{"compound": "hexagonal ReB2", "system": "at 8 GPa", "method": "DFT-PBEsol", "(V − V0)/V0 [%]": -2.164}